Calculated properties

| Crystal | Symmetry | Functional | Remark | Result |
|---|---|---|---|---|
| Zr<sub>6</sub>NiIn<sub>2</sub> | P-62m, #189 | SevenNet-l3i5 (machine-learned potential) | without LO-TO splitting | top zone-centre optical mode 204 1/cm |
| GaAl<sub>2</sub>P<sub>2</sub>Sb | I-4m2, #119 | PET-OMat-S (machine-learned potential) | - | volume per atom 24 A^3/atom |